Crystal  Symmetry  Case  Method  Remark  Result
MgZn2S3  I-4m2  (100) surface, 7.7 Å film  DFT-PBEsol  -  mean nearest-neighbour (NN) spacing 2.297 angstrom; extent of the slab's atomic coordinates along the surface normal 6.247 angstrom; shortest interatomic distance 2.260 angstrom
Ga3 Ge1 Sr4  #25  $\mathrm{Ca_{Sr}}$ (next to 5 Ga and 2 Ge), 1 in 16  DFT-HSE06  -  substitution energy -0.03 eV
LiAuP2  C2/m  (010) surface, 4.8 Å film  DFT (LDA)  -  ionization energy 4.74 eV
As4 In7 P3  #146  $\mathrm{Se_{P}}$, 1 in 6  DFT-r2SCAN  -  unit-cell parameter a 11.31 angstrom; lattice parameter c 10.56 angstrom; avg. dopant–NN distance (4 neighbors) 2.749 angstrom; atomic volume change ΔΩ/Ω$_0$ 2.264 %
K2CaSnO4  P2/m  neutral K vacancy (site 1 of 2), 32-atom cell, from the pure elements  DFT-HSE06  doubtful: it includes the strain energy of another functional's geometry  defect formation enthalpy ΔH$_f$ 3.54 eV
In1 N2 Sc1  #15  $\mathrm{N_{i}}^{0}$, 32-atom cell  DFT-HSE06  doubtful  calculated largest spacing between adjacent energy levels near the Fermi level 1.035 eV
Mg1 Rh5 Y4  #123  $\mathrm{V_{Y}}^{0}$ (14-fold site), 40-atom cell  DFT-HSE06  -  average DOS within approximately ±0.4 eV of the Fermi level 0.321 states/eV per atom
In2 La1 Mg1 Zn1  #119  (1 0 0) face, 6.7 Å film  DFT-HSE06  -  calculated energy band gap 0.00 eV
Mo2 Re1 Se6  #8  two-dimensional structure, 2 layers  rVV10  -  cleavage energy 0.52 J m-2
Al1 La2 Si1  #11  (1 0 0) face, 17.5 Å film  DFT-PBEsol  -  surface energy γ 1.14 J m-2
Fe1 La2 Li1 O6  #148  $\mathrm{Cr_{Fe}}$, 1 in 4  DFT-r2SCAN  not the ground state  calculated largest spacing between adjacent energy levels near the Fermi level 0.627 eV; calculated gap between the highest occupied and lowest unoccupied levels 0.627 eV
Cd4 Mg1 O5  #139  (1 1 0) face, 9.3 Å film  DFT-HSE06  -  calculated energy band gap 1.29 eV
Ca1 Ge2 Pd1 Pt1  #119  -  HSE12  -  average DOS within approximately ±0.4 eV of the Fermi level 0.382 states/eV per atom
Mg1 Rh1 Zn1  -  thin film exposing the (001) face, about 14 Å thick (on the ordered crystal's own axes), with In for the outermost Mg  DFT-HSE06  -  average DOS within approximately ±0.2 eV of the Fermi level 0.314 states/eV per atom
B1 Ga2 In1 P4  #6  -  PET-OMAD-S (machine-learned potential)  -  polycrystalline shear modulus in the Voigt-Reuss-Hill approximation 47.42 GPa; E$_{Hill}$ 120.2 GPa; energy relative to the composition-weighted average of Ga$_3$BP$_4$ and In$_3$BP$_4$ in their Pmm2 forms 20.52 meV per atom; ν (Hill average) 0.268; H$_V$ (empirical estimate) 7.160 GPa; polycrystalline P-wave velocity 5.895 km/s
Ga5Al3Sb8  Cmm2  As substituting for Sb (next to 3 Al and 1 Ga), 1 in 16  SevenNet-0 (machine-learned potential)  -  substitution energy -0.47 eV